1. Pd3AuAl2 in P21/m: r²SCAN cell volume per atom 14.8 Å^3/atom
2. V₃IrN in Cmcm: r²SCAN cell volume per atom 11.9 Å^3/atom
3. Sc₂FeGa₃ in P1̄: r²SCAN cell volume per atom 17.1 Å^3/atom
4. WMn3B4 in Pm: r²SCAN cell volume per atom 9.1 Å^3/atom
5. BaInGa in P6̄m2: r²SCAN cell volume per atom 32.7 Å^3/atom
6. NaTlRuCl₆ in C2: r²SCAN+rVV10 cell volume per atom 26.6 Å^3/atom
7. K₂CdPuS₄ in P2/m: r²SCAN+rVV10 cell volume per atom 25.0 Å^3/atom
8. ordered Ta₁.₅Nb₀.₅GaC in P3m1: r²SCAN cell volume per atom 14.2 Å^3/atom
9. IrPtZn₂ in P4/mmm: r²SCAN cell volume per atom 13.8 Å^3/atom
10. Co₄InSn₆ in I4̄2m: r²SCAN cell volume per atom 18.7 Å^3/atom
11. CuAuAl in I4mm: r²SCAN cell volume per atom 14.4 Å^3/atom
12. AgMoAsO₆ in P3̄1c: r²SCAN cell volume per atom 12.4 Å^3/atom
13. Sr₄Cu₂Au₅ in P2/m: r²SCAN cell volume per atom 25.1 Å^3/atom
14. CaAu₄Al₈Si in I4/mmm: r²SCAN cell volume per atom 18.5 Å^3/atom
15. RbYbInSe₃ in Cmcm: r²SCAN+rVV10 cell volume per atom 30.5 Å^3/atom
16. ZrPt₈Al₂ in Immm: r²SCAN cell volume per atom 15.8 Å^3/atom